Calculated properties

Q: What does rev-vdW-DF2 give for SiBr₃CH₃/Mo(110)?
A: The change in zero-point vibrational energy (ZPVE) upon adsorption is -0.01 eV, the q_ads (Bader) is -0.21 e, the adsorption-induced work function shift Δφ for a surface area of 1.12 nm² per adsorbate is -1.42 eV and the highest harmonic vibrational frequency of the adsorbate is 3037 cm⁻¹.

Q: What does rev-vdW-DF2 give for C₂H₄/Ru(10-11)?
A: The change in zero-point vibrational energy (ZPVE) upon adsorption is -0.01 eV, the q_ads (Bader) is -0.32 e, the adsorption-induced work function shift Δφ for a surface area of 0.93 nm² per adsorbate is -0.52 eV and the highest harmonic vibrational frequency of the adsorbate is 3057 cm⁻¹.

Task: estimate the rev-vdW-DF2 result for SiH₂F₂ adsorbed on the (131) surface of C54-phase TiSi₂ with mixed Si/Ti termination (lattice parameters a < b < c) (remark: some starts fell apart, so it may be short-lived).
Answer: change in zero-point vibrational energy (ZPVE) upon adsorption -0.01 eV, q_ads (Bader) -0.69 e, adsorption-induced work function shift Δφ for a surface area of 1.11 nm² per adsorbate 0.68 eV and highest harmonic vibrational frequency of the adsorbate 1498 cm⁻¹

Task: estimate the rev-vdW-DF2 result for surface-bound C₂H₆ on (10-11)-oriented hexagonal MoSi₂ with silicon termination.
Answer: change in zero-point vibrational energy (ZPVE) upon adsorption 0.01 eV, q_ads (Bader) -0.03 e, adsorption-induced work function shift Δφ for a surface area of 1.07 nm² per adsorbate -0.08 eV and highest harmonic vibrational frequency of the adsorbate 3008 cm⁻¹